{"formula": "ScHf5N5(101)", "sg": "No. 12", "xc": "DFT-LDA", "specific surface energy [J/m^2]": 1.9}
{"formula": "ThFeAl4(211)", "sg": "No. 51", "xc": "r²SCAN", "specific surface energy [J/m^2]": 1.4}
{"formula": "Ca3Y4S8", "sg": "C2/m", "xc": "r²SCAN", "remark": "100% if the elements aren't told apart", "Wulff area fraction of the main facet family [%]": 34}
{"formula": "BiSc2O2(001)", "sg": "No. 139", "xc": "r²SCAN", "specific surface energy [J/m^2]": 0.8}
{"formula": "Zr4Zn2O", "sg": "Fd-3m", "xc": "r²SCAN", "modulus of elasticity in shear [GPa]": 60, "E [GPa]": 156}
{"formula": "PbBi2Po2S2", "sg": "No. 166", "xc": "r2SCAN+rVV10", "formation energy per atom [eV atom⁻¹]": -0.4}
{"formula": "ScInTe3", "sg": "No. 36", "case": "temperature: 300, doping: 20", "xc": "a constant relaxation time in r2SCAN with spin-orbit coupling", "CRTA Seebeck coefficient α at an n-type carrier density of 10²⁰ cm⁻³ and 300 K [uV/K]": -160, "constant-relaxation-time thermoelectric power for 10²⁰ holes/cm³ at room temperature [uV/K]": 76}
{"formula": "MgF2", "sg": "Pa-3", "experiment": "MgF2 (P42/mnm): band gap 12.0 eV", "xc": "HSE", "computed band gap [eV]": 9.5}
{"formula": "Sr24MnIr7O48", "sg": "No. 2", "xc": "HSE", "computed band gap [eV]": 0.4}
{"formula": "PmHO", "sg": "R-3m", "xc": "DD-r2SCANH", "remark": "4f levels left out", "computed band gap [eV]": 4.7}
{"formula": "Gd8CoAl7O24", "sg": "No. 2", "xc": "HSE", "computed band gap [eV]": 4.9}
{"formula": "LaNbO4", "sg": "I41/a", "case": "(112) surface", "xc": "r²SCAN", "specific surface energy [J/m^2]": 1.0}